Computed values

Formula  Space group  Case  Functional  Quadrupole coupling eQVzz/h of ¹⁴N [MHz]  Net spin on the atom (in its Voronoi cell) [electrons]
wurtzite AlN  P63mc  Be on Al's site next to Ge on Al's site, charge +1, spin 1/2, about C1 symmetry, nucleus: N with 4 Al at 1.89 to 1.90 Å, 2.89 Å from the atom with the most spin  r2SCAN on HSE06 geometries  0.26  0.051